Within HSE06, a Mg-on-In substitution (Mg_{In}) in bixbyite In2O3 (charge +1, spin 1, on the In site with 6 O at a mean 2.19 Å, about C1 symmetry, nucleus: O with 1 Mg at 2.06 Å and 2 In at 2.26 to 2.28 Å, 3.08 Å from the atom with the most spin) (remark: a lower, rearranged state exists) is found to have a p-orbital spin population in the atom's PAW sphere of 0.575 electrons.

The C interstitial (C_{i}) in monoclinic HfO2 (space group P2_1/c) (charge -1, spin 1/2, about C1 symmetry, nucleus: O with 4 Hf at 2.15 to 2.27 Å, 2.68 Å from the atom with the most spin) was studied in HSE06 (remark: this charge is never the stable one), where its p-orbital spin population in the atom's PAW sphere equals 0.032 electrons.